FrSbO3 in R-3 / r²SCAN+rVV10 / electrons per atom (filled shells, Sb 5s) 0.7 / band centre from the valence band top (filled shells, Sb 5s) -7.26 eV / electrons per atom (filled shells, Sb 5p) 1.1 / band centre from the valence band top (filled shells, Sb 5p) -3.68 eV / electrons per atom (filled shells, O 2p) 5.1 / band centre from the valence band top (filled shells, O 2p) -1.62 eV
CaHfBi in P4/nmm / r²SCAN+rVV10 / electrons per atom (filled shells, Hf 5d) 3.2 / band centre from the Fermi level (filled shells, Hf 5d) -1.37 eV / electrons per atom (filled shells, Bi 6s) 1.7 / band centre from the Fermi level (filled shells, Bi 6s) -11.41 eV / electrons per atom (filled shells, Bi 6p) 4.3 / band centre from the Fermi level (filled shells, Bi 6p) -2.98 eV
K2Ag2HfS4 in C222 / r²SCAN+rVV10 / electrons per atom (filled shells, K 3p) 6.0 / band centre from the valence band top (filled shells, K 3p) -13.75 eV / electrons per atom (filled shells, Ag 4d) 9.7 / band centre from the valence band top (filled shells, Ag 4d) -3.52 eV / electrons per atom (filled shells, Hf 5d) 3.0 / electrons per atom (filled shells, S 3p) 4.9
CoPd6Cu in Fm-3m / DFT (r2SCAN) / electrons per atom (filled shells, Co 3d) 7.6 / band centre from the Fermi level (filled shells, Co 3d) -2.67 eV / electrons per atom (filled shells, Pd 4d) 9.3 / band centre from the Fermi level (filled shells, Pd 4d) -2.76 eV / electrons per atom (filled shells, Cu 3d) 9.8 / band centre from the Fermi level (filled shells, Cu 3d) -1.99 eV
C18H6Br2Cl6N in P-1 / r²SCAN+rVV10 / electrons per atom (filled shells, C 2p) 2.6 / band centre from the valence band top (filled shells, C 2p) -5.66 eV / electrons per atom (filled shells, H 1s) 0.7 / band centre from the valence band top (filled shells, H 1s) -6.52 eV / electrons per atom (filled shells, N 2p) 3.5 / band centre from the valence band top (filled shells, N 2p) -4.08 eV
TiW2 in I4/mmm / DFT (r2SCAN) / electrons per atom (filled shells, Ti 3d) 2.9 / band centre from the Fermi level (filled shells, Ti 3d) -1.47 eV / electrons per atom (filled shells, W 5d) 5.0 / band centre from the Fermi level (filled shells, W 5d) -2.15 eV
Ba2AgO2Cl2 in I4/mmm / DFT (r2SCAN) / electrons per atom (filled shells, Cl 3p) 5.7 / band centre from the Fermi level (filled shells, Cl 3p) -3.46 eV
Cu3NiO(PO4)2 in P2_1/c / r²SCAN+U / electrons per atom (filled shells, O 2p) 5.1 / band centre from the valence band top (filled shells, O 2p) -3.43 eV
LiSrYSe3 in C2/m / r²SCAN+rVV10 / electrons per atom (filled shells, Y 4d) 1.8 / electrons per atom (filled shells, Se 4p) 5.1 / band centre from the valence band top (filled shells, Se 4p) -1.79 eV
SrAcCoO4 in Ama2 / r²SCAN+U / electrons per atom (filled shells, O 2p) 5.0 / band centre from the Fermi level (filled shells, O 2p) -2.78 eV
C14H11NO in P-1 / r²SCAN+rVV10 / electrons per atom (filled shells, C 2p) 2.8 / band centre from the valence band top (filled shells, C 2p) -4.80 eV / electrons per atom (filled shells, H 1s) 0.7 / band centre from the valence band top (filled shells, H 1s) -5.74 eV / electrons per atom (filled shells, O 2p) 4.7 / band centre from the valence band top (filled shells, O 2p) -3.34 eV
Sc2Ir3Ga in P63/mmc / DFT (r2SCAN) / electrons per atom (filled shells, Ga 4p) 2.4 / band centre from the Fermi level (filled shells, Ga 4p) -4.04 eV
MgRuIr6 in P4/mmm / DFT (r2SCAN) / electrons per atom (filled shells, Ru 4d) 7.2 / band centre from the Fermi level (filled shells, Ru 4d) -3.59 eV / electrons per atom (filled shells, Ir 5d) 7.9 / band centre from the Fermi level (filled shells, Ir 5d) -3.43 eV
Y2Ni3AlSi4 in P-4m2 / DFT (r2SCAN) / electrons per atom (filled shells, Si 3p) 3.0 / band centre from the Fermi level (filled shells, Si 3p) -3.83 eV
AmTiO3Cl in C2/m / DFT (r2SCAN) / electrons per atom (filled shells, O 2p) 4.8 / band centre from the valence band top (filled shells, O 2p) -3.93 eV / electrons per atom (filled shells, Cl 3p) 5.3 / band centre from the valence band top (filled shells, Cl 3p) -3.81 eV
Y3Cu4In7 in C2/m / DFT (r2SCAN) / electrons per atom (filled shells, Y 4d) 2.1 / band centre from the Fermi level (filled shells, Y 4d) -2.14 eV / electrons per atom (filled shells, Cu 3d) 9.7 / band centre from the Fermi level (filled shells, Cu 3d) -3.05 eV / electrons per atom (filled shells, In 5s) 1.1 / band centre from the Fermi level (filled shells, In 5s) -6.03 eV